First-principles data

AsBi3S6 (Cmc21, no. 36) was studied in HSE06 + spin-orbit coupling, where its undoped a-axis Seebeck coefficient at 600 K equals -490 uV/K, its intrinsic Seebeck coefficient along the b axis at 600 K equals 740 uV/K and its thermoelectric power of the undoped crystal parallel to the c axis at 600 K equals -357 uV/K.
Pt3Sc2Si2 (Pbam, no. 55) was studied in HSE06 + spin-orbit coupling, where its thermoelectric power of the undoped crystal parallel to the c axis at 300 K equals 9 uV/K.